First-principles data

Crystal; Symmetry; System; Functional; Mean outward displacement of first-shell atoms from the defect site [Å]; Maximum host-atom displacement [Å]
tetragonal Ti₃HfCN₃; P4/mmm, #123; neutral antisite Ti on the Hf sublattice, cell size N_atoms = 32; GGA-PBE; -0.034; 0.056
cubic Hf₃GeO₈; P4̄3m, #215; neutral Hf vacancy, cell size N_atoms = 24; GGA-PBE; 0.154; 0.213
cubic MgIrAl₂; Fm3̄m, #225; neutral Ir vacancy, cell size N_atoms = 32; GGA-PBE; -0.029; 2.467
triclinic TiVP₄O₁₄; P1, #1; neutral antisite vanadium on the P sublattice (site 2 of 4), cell size N_atoms = 40; GGA-PBE; 0.158; 0.231
trigonal Ti₃CN₂; P3̄m1, #164; neutral Ti vacancy (next to 6 N), cell size N_atoms = 24; GGA-PBE; 0.080; 0.080
MgZnO2; R3m; neutral O vacancy (next to 3 Mg and 1 Zn), 28-atom cell; r2SCAN meta-GGA; -0.059; 0.296
VWS4; P-6m2; neutral S-on-W antisite, 24-atom cell; PBE+D3(BJ); 0.024; 0.059
orthorhombic ordered Sn₀.₂₅Si₀.₇₅O₂; Immm, #71; neutral Si vacancy (6-fold site), cell size N_atoms = 36; GGA-PBE; 0.170; 0.329
monoclinic ordered Cd₀.₄Zn₀.₆Se₀.₂Te₀.₈; Cm, #8; neutral Te vacancy (site 4 of 4), cell size N_atoms = 30; GGA-PBEsol; -0.062; 1.054
Mo4S3Se4Te; P3m1; neutral S vacancy (site 1 of 3), 48-atom cell; PBE+D3(BJ); -0.018; 0.054
trigonal ordered Ga₀.₃₇₅Al₀.₆₂₅As; P3m1, #156; neutral antisite Ga on the Al sublattice (site 5 of 5), cell size N_atoms = 48; GGA-PBE; 0.008; 0.014
tetragonal SrHfCu₂Sb₄; P4mm, #99; neutral Sb vacancy (site 2 of 3), cell size N_atoms = 32; GGA-PBE; -0.542; 0.550
rhombohedral Cd₂Zn₅O₇; R3m, #160; neutral Zn vacancy (site 3 of 5), cell size N_atoms = 42; GGA-PBE; 0.291; 0.321
cubic BaPtSi; P2₁3, #198; neutral Pt vacancy, cell size N_atoms = 24; GGA-PBE; 0.141; 0.258
tetragonal ZrN; I4/mmm, #139; neutral Zr vacancy, -3% biaxial strain in the (001) plane, 32-atom supercell; GGA-PBE; 0.042; 0.092
monoclinic ordered Bi₂Se₁.₅Te₁.₅; Cm, #8; neutral Te vacancy (site 1 of 3), cell size N_atoms = 30; r²SCAN+D3(BJ); -0.197; 0.215